Computed values

| formula | symmetry | system | theory | remark | result |
|---|---|---|---|---|---|
| monoclinic Pd$_{6}$Cu$_{2}$Ge | C2/m, No. 12 | - | GGA-PBEsol | - | density of states within about 0.4 eV of the Fermi energy 0.575 states/eV per atom |
| Zr3Ti3Au2 | Pmm2 | neutral Au vacancy (site 1 of 2), 32-atom cell | GGA-PBEsol | - | density of states within about 0.4 eV of the Fermi energy 1.160 states/eV per atom |
| trigonal PtCu$_{2}$Zn$_{3}$ | P$\bar{3}$m1, No. 164 | point defect Mg$_{\mathrm{Zn}}$ (next to 7 Cu, 1 Pt and 6 Zn), sublattice concentration 1/18 | GGA-PBEsol | doubtful | density of states within about 0.4 eV of the Fermi energy 0.289 states/eV per atom |
| tetragonal MgZrGa$_{2}$ | P4/mmm, No. 123 | point defect Si$_{\mathrm{Ga}}$, sublattice concentration 1/16 | SOGGA | - | density of states within about 0.4 eV of the Fermi energy 0.352 states/eV per atom |
| orthorhombic Nb$_{4}$Cr$_{4}$CN$_{3}$ | Amm2, No. 38 | - | LAK | - | density of states within about 0.4 eV of the Fermi energy 0.376 states/eV per atom |
| IrPtGe2 | P21/m | neutral Pt vacancy, 32-atom cell | vdW-DF2 | - | density of states within about 0.4 eV of the Fermi energy 0.267 states/eV per atom |
| orthorhombic MgPt$_{7}$Ge$_{2}$Bi$_{2}$ | Fmmm, No. 69 | point defect Sb$_{\mathrm{Ge}}$, sublattice concentration 1/4 | AM05 | - | density of states within about 0.4 eV of the Fermi energy 0.527 states/eV per atom |
| Ca2YCu2 | P4/mbm | neutral Y vacancy, 30-atom cell | r²SCAN+D3(BJ)-ATM | - | density of states within about 0.4 eV of the Fermi energy 0.694 states/eV per atom |
| triclinic YAu$_{8}$Al$_{4}$ | P$\bar{1}$, No. 2 | - | HSE03 | - | density of states within about 0.4 eV of the Fermi energy 0.299 states/eV per atom |
| trigonal Ni$_{6}$AuAg$_{3}$In$_{2}$ | P3m1, No. 156 | point defect V$_{\mathrm{Ag}}^{×}$ (site 2 of 3), cell size N$_{atoms}$ = 36 | r²SCAN | - | density of states within about 0.4 eV of the Fermi energy 1.084 states/eV per atom |
| Hf3Mo2Pd | Cmmm | - | HSEsol | - | density of states within about 0.4 eV of the Fermi energy 0.799 states/eV per atom |
| hexagonal MoP | - | - | TM | - | density of states within about 0.4 eV of the Fermi energy 0.409 states/eV per atom |
| rhombohedral Zr$_{3}$N | R$\bar{3}$c, No. 167 | - | MS0 | - | density of states within about 0.4 eV of the Fermi energy 0.741 states/eV per atom |
| monoclinic Hf$_{2}$TiSe$_{4}$Te$_{2}$ | C2/m, No. 12 | - | r²SCAN+D3(BJ) | doubtful | density of states within about 0.4 eV of the Fermi energy 0.273 states/eV per atom |
| Sc8As3PTe3 | R-3m | neutral As-on-Te antisite, 30-atom cell | HSE12s | - | density of states within about 0.4 eV of the Fermi energy 0.422 states/eV per atom |
| MoAl5 | R-3c | Pt substituting for Mo, 1 in 8 | GGA-PBEsol | - | density of states within about 0.4 eV of the Fermi energy 0.314 states/eV per atom |
| orthorhombic LaTi$_{2}$AlO$_{6}$ | Pmc2$_{1}$, No. 26 | point defect V$_{\mathrm{O}}^{×}$ (site 3 of 4), cell size N$_{atoms}$ = 40 | HSE | - | density of states within about 0.4 eV of the Fermi energy 0.192 states/eV per atom |
| monoclinic Sc$_{2}$HfTiIr$_{3}$ | Cm, No. 8 | - | GGA-PBEsol | - | density of states within about 0.4 eV of the Fermi energy 0.460 states/eV per atom; E$_{mix}$ (ref. Sc$_{2}$Hf$_{2}$Ir$_{3}$ and Sc$_{2}$Ti$_{2}$Ir$_{3}$, both R$\bar{3}$m) 15.48 meV atom⁻¹ |
| monoclinic ordered Zr$_{0.5}$Ti$_{0.5}$Se$_{1.5}$Te$_{0.5}$ | Pm, No. 6 | point defect Te$_{\mathrm{Se}}^{×}$ (site 4 of 6), cell size N$_{atoms}$ = 24 | HSE12 | - | density of states within about 0.4 eV of the Fermi energy 0.146 states/eV per atom |
| monoclinic Bi$_{4}$P$_{3}$Se | Pm, No. 6 | - | OFR2 | - | density of states within about 0.4 eV of the Fermi energy 0.386 states/eV per atom |
| tetragonal V$_{3}$B$_{2}$ | P4/mbm, No. 127 | point defect Cu$_{\mathrm{V}}$ (6-fold site), 16.7% Cu substitution | r²SCAN | - | density of states within about 0.4 eV of the Fermi energy 0.581 states/eV per atom |
| monoclinic Ag$_{4}$Al$_{5}$ | C2/m, No. 12 | point defect Pd$_{\mathrm{Ag}}$ (next to 5 Ag and 7 Al), sublattice concentration 1/12 | OFR2 | - | density of states within about 0.4 eV of the Fermi energy 0.304 states/eV per atom |
| CaLaPt2Ni6B2 | P6/mmm | neutral B-on-Pt antisite, 36-atom cell | r²SCAN | - | density of states within about 0.4 eV of the Fermi energy 0.417 states/eV per atom |
| tetragonal Sr$_{2}$Cu$_{4}$GeP$_{3}$ | P$\bar{4}$m2, No. 115 | point defect V$_{\mathrm{Sr}}^{×}$, cell size N$_{atoms}$ = 40 | GGA-PBEsol | - | density of states within about 0.4 eV of the Fermi energy 0.338 states/eV per atom |
| cubic Sn$_{3}$C$_{5}$ | P$\bar{4}$3m, No. 215 | - | GGA-PBEsol | - | density of states within about 0.4 eV of the Fermi energy 0.232 states/eV per atom |
| rhombohedral Y$_{8}$SiTe$_{3}$Se$_{3}$ | R$\bar{3}$m, No. 166 | point defect Br$_{\mathrm{Se}}$, sublattice concentration 1/6 | r²SCAN+SOC | - | density of states within about 0.4 eV of the Fermi energy 0.432 states/eV per atom |
| rhombohedral Zr$_{2}$AlC | R$\bar{3}$m, No. 166 | point defect V$_{\mathrm{Zr}}^{×}$, cell size N$_{atoms}$ = 28 | PBEsol+SOC | - | density of states within about 0.4 eV of the Fermi energy 0.523 states/eV per atom |
| Y2C electride | R-3m | neutral O interstitial, 36-atom cell | GGA-PBEsol | - | density of states within about 0.4 eV of the Fermi energy 0.752 states/eV per atom |
| hexagonal CaPt$_{4}$Al$_{6}$ | P$\bar{6}$m2, No. 187 | point defect In$_{\mathrm{Al}}$ (5-fold site), sublattice concentration 1/18 | HSE | - | density of states within about 0.4 eV of the Fermi energy 0.298 states/eV per atom |
| hexagonal V$_{5}$CAs$_{3}$ | P6$_{3}$/mcm, No. 193 | - | BEEF-vdW | - | density of states within about 0.4 eV of the Fermi energy 0.902 states/eV per atom |
| tetragonal Sr$_{2}$Pt$_{4}$Zn$_{3}$Ga | P$\bar{4}$m2, No. 115 | point defect Ga$_{\mathrm{Zn}}^{×}$ (4-fold site), cell size N$_{atoms}$ = 30 | r²SCAN+SOC | - | density of states within about 0.4 eV of the Fermi energy 0.340 states/eV per atom |
| tetragonal Fe$_{2}$NiZnN | P4/mmm, No. 123 | - | GGA-PBEsol | - | density of states within about 0.4 eV of the Fermi energy 0.819 states/eV per atom; spin polarisation of the electronic states near the Fermi level -25.81 %; G$_{VRH}$ 97.48 GPa; polycrystalline Young's modulus (Hill) 251.1 GPa; C$_{11}$ 376.0 GPa; C$_{12}$ 87.82 GPa |